{"formula": "OH-terminated Si(111) (one OH per surface Si atom)", "case": "gain peak (mostly the antisymmetric Si-O stretch of O bonded to two Si) in the infrared difference spectrum (after less before, reacting groups only, field normal to the surface, 20 cm-1 line width) of the step O-H* + SiMe3(NMe2) → O-SiMe3* + HNMe2, 1.2 nm² per periodic cell", "xc": "r2SCAN+rVV10", "remark": "not checked against measurements; an idealized termination; the product may have lower forms", "increase in infrared intensity per cell (equivalent single line of the same height) [km/mol]": 300}
{"formula": "tetragonal (P42/nmc) ZrO2", "case": "clamped to the polar phase's (011) plane at 0% biaxial strain, in its own lowest orientation", "xc": "r2SCAN+rVV10", "average Bader charge per Zr atom [e]": 2.69}
{"formula": "reaction Mo(CO)6* → Mo(CO)5* + CO* on Si-terminated tetragonal MoSi2(112) precovered with 6.1 Cl per nm²", "case": "slab cell with a surface area of 1.65 nm²", "xc": "r2SCAN+rVV10//rev-vdW-DF2", "remark": "the same calculation in rev-vdW-DF2 missed its lab check on clean surfaces' barriers; the surface itself rearranges; the search may have missed a lower arrangement of the layer; may include a further rebuilding of the surface; it binds differently on the clean surface", "coverage-induced shift of the transition-state energy from its clean-surface value, both relative to the gas phase [eV]": 0.86}
{"formula": "cubic ordered Mg0.125Zn0.875Se", "sg": "No. 216", "case": "W incorporated on the Zn sublattice, ordered alloy, 4b site with 4 Se nearest neighbors at an average distance of 2.47 Å, under the growth conditions most favorable for the defect, Δμ_W = 0 eV and Δμ_Zn = -0.79 eV relative to the elemental phases", "xc": "r2SCAN with HSE06 band edges", "remark": "an unsure finite-size correction; not checked against measurements", "formation energy in the +4 charge state with the Fermi level at the valence band maximum [eV]": 1.14, "formation energy in the +3 charge state with the Fermi level at the valence band maximum [eV]": 0.85}
{"formula": "α-GaN", "case": "In incorporated on the Ga sublattice paired with a Ga-site vacancy, charge -1, spin 1, about Cs symmetry, nucleus: Ga with 4 N at 1.92 to 1.95 Å, 1.92 Å from the atom with the most spin, mean of 2 alike", "xc": "r2SCAN on HSE06 geometries", "remark": "the isotropic part lacks core polarization; in a test radical the isotropic part was over 25% off the all-electron value", "⁶⁹Ga isotropic hyperfine coupling [MHz]": -51.2, "⁶⁹Ga anisotropic hyperfine parameter b (A∥ = a + 2b) [MHz]": 0.55}
{"formula": "8-formula-unit SrTiO3 perovskite supercell with 4 Ba substituted for Sr", "case": "one quasi-random cell, (110) film at -2% biaxial strain, space group Ama2, pseudocubic axes a ≤ b", "xc": "GGA-PBEsol", "remark": "not checked against measurements; for one orientation of the dopants; the cell is polar, so this may be a frozen ferroelectric's response; omits the quantum motion that keeps real SrTiO3 non-polar; includes local shifts around the defects", "P_ion (formal charges) [μC/cm²]": 18.0}
{"formula": "hydroxylated (0001) surface of α-Al2O3 at a bridging OH coverage of 15.3 nm⁻²", "case": "band of the antisymmetric Mo-F stretch of F bonded to Mo (one mode per cell) at the reacting site after the step O-H* + O-MoF5* → (O)2MoF4* + HF (earlier: MoF6 binds at O-H and loses F as HF), 1.4 nm² per periodic cell", "xc": "r2SCAN+rVV10", "remark": "the product may have lower forms; less sure, as it couples to atoms that were held", "contrib. of named motion to band [%]": 51}
{"formula": "monoclinic P21/c HfO2 with 18.8% cation-site Eu doping and 4.69% of O sites vacant for charge compensation", "case": "zero external stress, random alloy modelled by one Hf26Eu6O61 SQS", "xc": "DFT-LDA", "remark": "not checked against measurements", "shortest axis of the pseudocubic unit cell [Å]": 5.145, "middle pseudocubic lattice parameter [Å]": 5.169, "largest pseudocubic lattice parameter [Å]": 5.273}
{"formula": "2H-MoTe2", "sg": "No. 194", "case": "Bi incorporated on the Mo sublattice, best-case growth conditions for incorporation, μ_Bi = -0.67 eV and μ_Mo = -0.92 eV with the elemental standard states as zero", "xc": "r2SCAN+rVV10 with HSE06 band edges", "remark": "not checked against measurements", "formation energy in the +1 charge state with the Fermi level at the valence band maximum [eV]": 3.03, "formation energy in the 0 charge state with the Fermi level at the valence band maximum [eV]": 3.43, "formation energy in the -1 charge state with the Fermi level at the valence band maximum [eV]": 4.03, "formation energy in the -2 charge state with the Fermi level at the valence band maximum [eV]": 4.95, "formation energy in the -3 charge state with the Fermi level at the valence band maximum [eV]": 6.27, "E_form (EF at midgap) [eV]": 3.43}
{"formula": "hexagonal ZrB2", "sg": "No. 191", "case": "vacancy-mediated migration of Y, occupying the Zr lattice site, associated with a missing Zr atom", "xc": "optB86b-vdW on r2SCAN geometries", "remark": "not checked against measurements; may not be converged with the cell's size", "solute–vacancy binding enthalpy at 0 K (positive when the pair is bound) [eV]": -0.15}
{"formula": "polar orthorhombic HfO2 (space group Pca2_1) with 6.25% of the cations replaced by Ba and 6.25% by Mo", "case": "0 GPa, one Hf28Ba2Mo2O64 quasirandom supercell, spatially uniform +P to −P switching, tetragonal pathway", "xc": "GGA-PBEsol", "remark": "not checked against measurements; the tetragonal structure is distorted", "polarization reversal barrier [meV per formula unit]": 15.9, "ΔE between final and initial polarization states, E_final − E_initial, with dopants kept on their original sites [meV per formula unit]": -14.6, "c-axis spontaneous polarization, half the polarization change on switching [μC/cm²]": 48.7}
{"formula": "fluorinated anatase TiO2 (101) surface, F coverage 5.2 nm⁻² terminal and 5.2 nm⁻² bridging", "case": "etch step *TiF2 + HCl(g) → *TiF2-Cl + H (on 1 O) (HCl splitting its H-Cl bond), A_cell = 1.16 nm²", "xc": "r2SCAN+rVV10", "energy of the highest occupied state of the initial slab, referenced to vacuum [eV]": -9.69, "lowest unoccupied level of the slab relative to the vacuum level before reaction [eV]": -6.76, "change in outward dipole moment per cell from the initial surface to the transition state [e Å]": -0.03}